Calculated properties

| Crystal | Symmetry | Case | Functional | Remark | Result |
|---|---|---|---|---|---|
| TiF$_3$⁺ + F + 2e⁻ channel in electron ionization of gaseous TiF$_4$ | - | - | B2GP-PLYP-D3(BJ)//ωB97X-D3(BJ) | not checked against measurements | thermochemical threshold energy at 0 K 15.06 eV |
| alpha-Al2O3 | R-3c | C on Al's site next to interstitial O, in its lowest form at each charge | DFT-r2SCAN | not checked against measurements | transition level above valence band (+1/-1) 2.08 eV; pressure coefficient of the transition level's height above the valence band (+1/-1) 17 meV/GPa; pressure coefficient of the transition level's depth below the conduction band (+1/-1) 33 meV/GPa |
| bixbyite In$_2$O$_3$ | - | vacancy on the In sublattice neighboring a N-for-O substitution (VIn–NO), charge +4, C1 symmetry, atom: the defect's N, with 3 O as neighbours | DFT-r2SCAN | further local modes may be missing | single-atom (Einstein) wavenumber (stiffest axis, with all other atoms held) 1274 cm-1; single-atom (Einstein) wavenumber (middle axis, with all other atoms held) 1107 cm-1; single-atom (Einstein) wavenumber (softest axis, with all other atoms held) 673 cm-1 |
| decomposition of surface-bound MoOCl$_4$ to surface-bound MoCl$_4$ and O on Mo(110) with 10.7 coadsorbed H atoms per nm² | - | slab cell with a surface area of 1.12 nm² | harmonic transition-state theory on optB88-vdW//rev-vdW-DF2 | the same calculation in rev-vdW-DF2 missed its lab check on clean surfaces' barriers; an adsorbed state may be short-lived; it may split as it lands; the layer rearranges into a higher form than its reference, and a lower one may exist; no saddle, as the path falls straight to the products; may be too fast, as any rise to the separated fragments isn't counted | log10 of the forward rate constant in s⁻¹ (200 °C) 10.4; log10 of the forward rate constant in s⁻¹ (300 °C) 10.7; log10 of the forward rate constant in s⁻¹ (400 °C) 11.0 |